Relaxed structures from a DFT study of these cases:
- solid Ta(C15H28N3)2(C3H9NSi)(NMe2) (C15H28N3 has SMILES CN(C)C(=NC1CCCCC1)[N-]C1CCCCC1, C3H9NSi has SMILES C[Si](C)(C)[N-2]); molecular crystal
- gaseous Ta(C15H28N3)2(C3H9NSi)(NMe2) (C15H28N3 has SMILES CN(C)C(=NC1CCCCC1)[N-]C1CCCCC1, C3H9NSi has SMILES C[Si](C)(C)[N-2])

They can include metastable forms, forms that only their symmetry keeps from distorting, and reference structures, such as a clean host or a free molecule. Many lattices were held, and may come from another functional.

The crystal (TaSiC35H71N8), relaxed in rev-vdW-DF2 with the lattice free:
{"group": "P2_1/c", "cell": {"a": 11.113, "b": 23.746, "c": 18.03, "beta": 124.89}, "sites": [["C", "4e", 0.0097, 0.6243, 0.3287], ["C", "4e", 0.0199, 0.5483, 0.4307], ["C", "4e", 0.0227, 0.6649, 0.7085], ["C", "4e", 0.028, 0.1876, 0.5009], ["C", "4e", 0.0431, 0.562, 0.3567], ["C", "4e", 0.0465, 0.5079, 0.1415], ["C", "4e", 0.0569, 0.7265, 0.7017], ["C", "4e", 0.0788, 0.1468, 0.3295], ["C", "4e", 0.0796, 0.6487, 0.4857], ["C", "4e", 0.1039, 0.6617, 0.412], ["C", "4e", 0.1123, 0.5866, 0.5134], ["C", "4e", 0.1156, 0.2077, 0.5993], ["C", "4e", 0.125, 0.1563, 0.479], ["C", "4e", 0.1285, 0.642, 0.8044], ["C", "4e", 0.1952, 0.1591, 0.6657], ["C", "4e", 0.1989, 0.107, 0.5462], ["C", "4e", 0.2157, 0.7341, 0.7308], ["C", "4e", 0.2325, 0.2085, 0.3034], ["C", "4e", 0.2551, 0.0104, 0.7901], ["C", "4e", 0.2878, 0.6502, 0.8361], ["C", "4e", 0.2914, 0.1274, 0.6442], ["C", "4e", 0.293, 0.5605, 0.0691], ["C", "4e", 0.301, 0.6903, 0.1774], ["C", "4e", 0.3195, 0.7119, 0.8282], ["C", "4e", 0.3242, 0.7177, 0.0527], ["C", "4e", 0.3482, 0.0507, 0.0193], ["C", "4e", 0.3515, 0.1485, 0.4367], ["C", "4e", 0.354, 0.1778, 0.0457], ["C", "4e", 0.3844, 0.6014, 0.1485], ["C", "4e", 0.3894, 0.528, 0.0481], ["C", "4e", 0.3951, 0.0372, 0.2879], ["C", "4e", 0.4527, 0.7278, 0.6937], ["C", "4e", 0.4637, 0.1287, 0.9381], ["C", "4e", 0.485, 0.5029, 0.8683], ["C", "4e", 0.493, 0.0694, 0.2678], ["H", "4e", 0.0149, 0.0395, 0.4116], ["H", "4e", 0.0207, 0.2424, 0.8676], ["H", "4e", 0.0266, 0.035, 0.2034], ["H", "4e", 0.0271, 0.7235, 0.0453], ["H", "4e", 0.0304, 0.5123, 0.8457], ["H", "4e", 0.0311, 0.6388, 0.6605], ["H", "4e", 0.0358, 0.158, 0.0399], ["H", "4e", 0.0408, 0.2288, 0.6122], ["H", "4e", 0.0433, 0.7471, 0.2468], ["H", "4e", 0.0469, 0.5038, 0.4506], ["H", "4e", 0.0587, 0.6581, 0.0119], ["H", "4e", 0.0798, 0.7063, 0.3912], ["H", "4e", 0.0843, 0.0256, 0.6167], ["H", "4e", 0.0916, 0.5769, 0.5651], ["H", "4e", 0.0919, 0.1611, 0.8126], ["H", "4e", 0.0974, 0.0537, 0.0962], ["H", "4e", 0.1059, 0.5971, 0.8077], ["H", "4e", 0.1071, 0.1311, 0.1982], ["H", "4e", 0.1103, 0.6648, 0.8508], ["H", "4e", 0.1109, 0.0791, 0.5359], ["H", "4e", 0.1133, 0.1295, 0.6601], ["H", "4e", 0.1256, 0.2215, 0.2441], ["H", "4e", 0.1483, 0.6763, 0.5449], ["H", "4e", 0.1583, 0.5535, 0.3817], ["H", "4e", 0.1848, 0.036, 0.8028], ["H", "4e", 0.1965, 0.24, 0.6101], ["H", "4e", 0.2059, 0.5838, 0.0087], ["H", "4e", 0.2111, 0.1863, 0.4911], ["H", "4e", 0.22, 0.6547, 0.4376], ["H", "4e", 0.229, 0.7074, 0.6855], ["H", "4e", 0.2302, 0.5782, 0.5447], ["H", "4e", 0.236, 0.0551, 0.9574], ["H", "4e", 0.2368, 0.5308, 0.0872], ["H", "4e", 0.2378, 0.1779, 0.9874], ["H", "4e", 0.2521, 0.6813, 0.0192], ["H", "4e", 0.2606, 0.1745, 0.7361], ["H", "4e", 0.2651, 0.0814, 0.5312], ["H", "4e", 0.2673, 0.7447, 0.5112], ["H", "4e", 0.2867, 0.2461, 0.3467], ["H", "4e", 0.3007, 0.1933, 0.2806], ["H", "4e", 0.302, 0.0399, 0.7653], ["H", "4e", 0.3051, 0.7389, 0.8727], ["H", "4e", 0.3096, 0.6237, 0.7944], ["H", "4e", 0.3103, 0.0133, 0.2274], ["H", "4e", 0.3216, 0.0018, 0.4919], ["H", "4e", 0.3345, 0.1109, 0.4649], ["H", "4e", 0.3352, 0.0675, 0.3024], ["H", "4e", 0.3393, 0.0421, 0.0761], ["H", "4e", 0.3446, 0.508, 0.3542], ["H", "4e", 0.347, 0.0916, 0.6909], ["H", "4e", 0.3523, 0.1305, 0.875], ["H", "4e", 0.357, 0.1757, 0.108], ["H", "4e", 0.3634, 0.6353, 0.9064], ["H", "4e", 0.3793, 0.1554, 0.6543], ["H", "4e", 0.3976, 0.0133, 0.0103], ["H", "4e", 0.3992, 0.6862, 0.6675], ["H", "4e", 0.4007, 0.1821, 0.4886], ["H", "4e", 0.403, 0.2184, 0.0464], ["H", "4e", 0.4133, 0.5238, 0.884], ["H", "4e", 0.4247, 0.7119, 0.0547], ["H", "4e", 0.4276, 0.0996, 0.2119], ["H", "4e", 0.4314, 0.1375, 0.4212], ["H", "4e", 0.4347, 0.717, 0.8513], ["H", "4e", 0.436, 0.5578, 0.0236], ["H", "4e", 0.44, 0.6312, 0.1301], ["H", "4e", 0.4511, 0.2286, 0.8095], ["H", "4e", 0.4565, 0.5399, 0.2545], ["H", "4e", 0.4689, 0.0365, 0.6509], ["H", "4e", 0.476, 0.5948, 0.5693], ["H", "4e", 0.4806, 0.6688, 0.555], ["H", "4e", 0.492, 0.7315, 0.7648], ["N", "4e", 0.0335, 0.639, 0.2592], ["N", "4e", 0.0403, 0.1363, 0.3855], ["N", "4e", 0.1692, 0.5336, 0.2239], ["N", "4e", 0.2154, 0.1655, 0.3539], ["N", "4e", 0.2484, 0.7074, 0.224], ["N", "4e", 0.2915, 0.6335, 0.1664], ["N", "4e", 0.3582, 0.725, 0.1429], ["N", "4e", 0.3687, 0.6123, 0.3626], ["Si", "4e", 0.4579, 0.1168, 0.0396], ["Ta", "4e", 0.2066, 0.6171, 0.2466]]}

A free molecule (35 C, 71 H, 8 N, 1 Si and 1 Ta atoms), relaxed in rev-vdW-DF2:
116
pbc="F F F"
H -1.656 1.519 -3.614
H -2.607 0.286 -4.483
H -1.032 0.82 -5.141
H -0.172 -2.392 -3.494
H -0.288 -1.575 -5.072
H -1.767 -2.212 -4.294
H -2.359 2.347 3.338
H -2.791 1.364 4.761
H -3.951 1.529 3.411
H -2.159 -1.821 3.08
H -3.77 -1.137 3.417
H -2.498 -1.077 4.673
H 0.014 3.208 0.853
H 1.17 3.474 2.186
H 1.582 4.031 0.544
H 3.596 2.8 0.474
H 3.302 2.298 2.158
H 3.608 1.056 0.9
H 3.187 4.247 -2.522
H 3.402 4.505 -4.263
H -3.133 -5.545 0.308
H -1.917 -4.648 1.236
H -3.615 4.122 -1.751
H -5.339 4.025 -1.348
H 3.389 -2.369 3.958
H 3.028 -2.681 5.665
H 4.343 2.284 -3.536
H 3.021 2.08 -4.696
H 1.052 3.801 -4.688
H 1.078 5.13 -3.519
H -2.069 -4.844 -1.827
H -0.863 -5.626 -0.794
H -4.005 -3.3 1.065
H -3.972 -3.427 -0.7
H -4.787 3.568 1.036
H -3.982 5.058 0.517
H -4.477 1.882 -2.38
H -5.103 1.628 -0.744
H 3.202 -0.213 5.187
H 1.583 -0.65 5.755
H 0.631 -3.03 5.14
H 1.617 -4.102 4.133
H 2.756 0.477 -2.791
H 2.792 1.813 -1.632
H 0.829 3.511 -1.627
H -0.495 3.311 -2.786
H -0.001 -3.386 -0.058
H 0.065 -3.542 -1.816
H -3.054 -1.22 0.071
H -1.822 -2.053 1.032
H -2.385 3.641 1.8
H -1.858 3.782 0.117
H -2.922 0.442 -1.06
H -2.126 1.962 -1.484
H 1.434 0.882 3.766
H 2.403 -0.256 2.806
H 1.397 -2.539 2.191
H -0.206 -2.989 2.798
H 0.71 1.375 -3.815
H -2.08 -2.23 -1.996
H -3.474 1.407 1.194
H -0.309 -0.839 4.071
H 2.23 -3.268 -2.091
H 2.827 -1.783 -2.869
H 3.949 -3.128 -2.534
H 4.975 -0.016 -1.227
H 5.396 -0.509 0.432
H 5.885 -1.524 -0.946
H 3.992 -2.95 1.755
H 4.547 -3.941 0.384
H 2.823 -3.922 0.827
N 2.178 -0.817 0.073
N -0.941 -0.444 -3.43
N -2.254 0.277 3.055
N 1.689 1.927 0.832
N 0.256 0.9 -1.817
N -0.604 -1.018 -1.107
N -1.377 1.222 1.011
N -0.193 -0.398 2.018
C -1.582 0.599 -4.206
C -0.794 -1.722 -4.098
C -2.876 1.436 3.66
C -2.684 -1.002 3.584
C 1.077 3.219 1.109
C 3.12 2.015 1.1
C 2.869 3.889 -3.519
C -2.485 -4.653 0.286
C -4.345 3.626 -1.083
C 2.61 -2.26 4.735
C 3.255 2.414 -3.667
C 1.355 4.072 -3.658
C -1.501 -4.731 -0.884
C -3.326 -3.376 0.198
C -3.998 3.965 0.369
C -4.29 2.115 -1.317
C 2.292 -0.772 4.913
C 1.364 -3.043 4.31
C 2.499 1.541 -2.661
C 0.596 3.192 -2.659
C -0.631 -3.474 -0.964
C -2.438 -2.132 0.121
C -2.648 3.36 0.767
C -2.944 1.527 -0.883
C 1.678 -0.187 3.638
C 0.719 -2.442 3.057
C 0.977 1.711 -2.795
C -1.469 -2.186 -1.071
C -2.64 1.828 0.594
C 0.406 -0.952 3.234
C 3.081 -2.571 -2.142
C 5.077 -0.884 -0.554
C 3.727 -3.297 0.743
C -0.446 -0.211 -2.151
C -1.304 0.391 2.042
Si 3.456 -1.848 -0.436
Ta 0.719 0.263 0.211

A free molecule (35 C, 71 H, 8 N, 1 Si and 1 Ta atoms), relaxed in rev-vdW-DF2:
116
pbc="F F F"
H -3.089 -2.359 -1.483
H -3.331 -3.569 -0.176
H -2.916 -4.099 -1.833
H -0.656 -5.224 -1.203
H -1.285 -4.934 0.446
H 0.316 -4.304 -0.011
H -0.634 4.035 -2.775
H -1.436 5.396 -1.947
H -2.427 4.115 -2.704
H -2.278 3.384 1.012
H -3.375 4.042 -0.232
H -2.102 5.084 0.473
H 1.563 1.477 -2.756
H 2.9 2.477 -2.124
H 3.272 0.933 -2.931
H 4.45 0.058 -1.085
H 4.248 1.625 -0.26
H 3.739 0.117 0.563
H 4.578 -2.492 -2.94
H 4.583 -4.069 -3.752
H -4.211 -0.776 4.467
H -2.512 -0.302 4.281
H -3.525 -1.26 -3.679
H -4.183 -0.465 -5.119
H 2.454 3.031 4.024
H 2.358 4.755 4.428
H 4.407 -4.314 -1.247
H 2.984 -4.973 -2.07
H 2.158 -3.842 -4.272
H 3.042 -2.446 -4.907
H -3.945 -2.549 2.749
H -2.731 -2.769 4.018
H -3.96 1.252 2.988
H -4.684 -0.108 2.113
H -2.04 0.751 -5.467
H -1.729 -0.99 -5.38
H -4.943 0.676 -3.004
H -3.986 1.76 -4.025
H 3.55 4.39 2.239
H 2.062 5.326 2.014
H 0.026 4.862 3.578
H 0.153 3.593 4.806
H 2.297 -3.581 -0.101
H 3.174 -2.192 -0.746
H 2.363 -1.074 -2.932
H 0.937 -1.734 -3.753
H -0.994 -1.659 2.589
H -1.719 -3.037 1.745
H -2.9 0.985 0.728
H -1.715 0.719 2.015
H -0.065 0.297 -4.008
H -1.032 -0.78 -2.987
H -3.271 1.947 -1.64
H -2.928 0.208 -1.573
H 2.248 3.523 0.268
H 2.375 2.293 1.541
H 0.298 1.838 3.036
H -1.161 2.816 2.817
H 0.786 -3.546 -2.109
H -3.226 -1.454 0.511
H -1.535 2.188 -3.432
H -0.01 4.128 1.038
H 0.999 -3.162 2.81
H 2.669 -3.135 2.191
H 2.373 -3.203 3.948
H 4.488 -0.715 2.611
H 3.859 0.797 3.309
H 4.137 -0.62 4.352
H 1.324 -0.91 5.448
H -0.077 -0.531 4.416
H 1.13 0.725 4.778
N 1.41 -0.268 1.566
N -1.313 -3.24 -0.81
N -1.419 3.6 -0.887
N 2.447 0.759 -0.975
N 0.567 -1.756 -1.034
N -1.228 -0.949 -0.005
N -0.533 1.493 -1.685
N -0.065 2.119 0.416
C -2.735 -3.315 -1.076
C -0.699 -4.486 -0.382
C -1.489 4.311 -2.145
C -2.333 4.053 0.146
C 2.542 1.435 -2.264
C 3.782 0.628 -0.405
C 3.955 -3.379 -3.163
C -3.386 -0.71 3.738
C -3.486 -0.328 -4.275
C 1.999 3.992 3.717
C 3.525 -4.033 -1.847
C 2.731 -2.943 -3.973
C -3.038 -2.099 3.197
C -3.751 0.242 2.595
C -2.057 -0.121 -4.785
C -3.928 0.848 -3.399
C 2.449 4.326 2.293
C 0.474 3.872 3.787
C 2.617 -3.101 -1.041
C 1.826 -2.008 -3.164
C -1.932 -2.029 2.138
C -2.63 0.308 1.555
C -1.085 0.119 -3.627
C -2.947 1.084 -2.246
C 1.938 3.279 1.3
C -0.058 2.85 2.778
C 1.383 -2.652 -1.842
C -2.297 -1.075 0.987
C -1.511 1.305 -2.759
C 0.406 3.149 1.348
C 2.013 -2.772 2.998
C 3.788 -0.302 3.355
C 1 -0.346 4.556
C -0.681 -2.015 -0.611
C -0.693 2.423 -0.749
Si 2.016 -0.884 3.054
Ta 0.737 0.192 -0.062
